{"formula": "Mn1 O6 Si2 Zn1", "sg": "C2/c", "xc": "r2SCAN", "shear modulus [GPa]": 54, "Young's modulus [GPa]": 137}
{"formula": "Be1 Li2 S4 Si1", "sg": "I-4", "xc": "r2SCAN", "shear modulus [GPa]": 29, "Young's modulus [GPa]": 73}